At the DFT-PBEsol level, NbRhCu4 [F-43m] shows a density of electronic states g(E) within roughly 0.4 eV on either side of the Fermi level of 0.412 states/eV per atom.
According to rev-vdW-DF2, Se substituting for As in Al4N2PAs [P3m1] (1 in 4) has a density of electronic states g(E) within roughly 0.4 eV on either side of the Fermi level of 0.132 states/eV per atom.
At the DFT-HSE06 level, As-site Si in Sc2AsO [R-3m] (1 out of 7) shows a density of electronic states g(E) within roughly 0.4 eV on either side of the Fermi level of 0.299 states/eV per atom.
According to DFT-PBEsol, a neutral P-on-As antisite in Ta5As2P3 [P-6m2] (30-atom cell) has a density of electronic states g(E) within roughly 0.4 eV on either side of the Fermi level of 0.184 states/eV per atom.
At the DFT-r2SCAN level, N-site C (next to 2 Ti and 4 V) in V3Ti3Zr2N4 [Pm] (1 out of 8) shows a density of electronic states g(E) within roughly 0.4 eV on either side of the Fermi level of 0.594 states/eV per atom.
At the DFT-r2SCAN level, Mn-site Fe (12-fold site) in Mn2Ge [I4/mmm] (with 12.5% iron) shows a density of electronic states g(E) within roughly 0.4 eV on either side of the Fermi level of 0.627 states/eV per atom, a spin polarization near the Fermi level of -2.63 %, a total magnetic moment per cell of 20.99 Bohr magnetons and a maximum local spin moment of 3.141 Bohr magnetons.
At the SOGGA level, Ag-site Mg (4-fold site) in Bi4InAg3Sr2 [C222] (1 out of 9) shows a density of electronic states g(E) within roughly 0.4 eV on either side of the Fermi level of 0.320 states/eV per atom.
According to DFT-HSE06, a neutral C vacancy defect in Ti4SiC2Sb [P-6m2] (32-atom supercell) has a density of electronic states g(E) within roughly 0.4 eV on either side of the Fermi level of 0.441 states/eV per atom.